Simulation summary

Formula  Space group  Case  Method  Remark  net magnetization [μB/atom]
Cu2 Mn2 O6 Te1  C2/m, no. 12  -  DFT-r2SCAN  not the ground state  0.7
C4 Cr3 Nb1  Pm3̄m, no. 221  under biaxial strain of -1% in the (001) plane  DFT-r2SCAN  -  0.8
Co1 V1  Pm3̄m, no. 221  -1.5% strain applied along the [111] axis  r²SCAN+SOC  -  1.0
Pd1 Sn1 U1  P6₃/mmc, no. 194  -  DFT-PBEsol  -  0.9